Computed values

cubic TaNiCuAl [F-43m] by r²SCAN => formation energy -0.29 eV per atom
rhombohedral KMoCl₆ [R-3] by PET-OMat-S (machine-learned potential) => formation energy -1.33 eV per atom
orthorhombic BaLaAgS₂Se [Cmcm] by TM (remark: doubtful: it includes the strain energy of another functional's geometry) => formation energy -1.72 eV per atom
Cd2Sn2AsSb3 [C2] by GAM => formation energy -0.04 eV per atom